{"formula": "CS14", "sg": "R-3m, no. 166", "xc": "LDA", "calculated electronic band gap [eV]": 2.44}
{"formula": "Co4Cu3", "sg": "I4/mmm, no. 139", "case": "fixed Co4Pt3 cell", "xc": "LDA", "calculated electronic band gap [eV]": 0.00}
{"formula": "ordered GeS0.6Te0.4", "sg": "Immm, no. 71", "xc": "LDA", "calculated electronic band gap [eV]": 0.00}
{"formula": "Ge5Se5S", "sg": "Cm, no. 8", "xc": "SOGGA", "calculated electronic band gap [eV]": 0.00}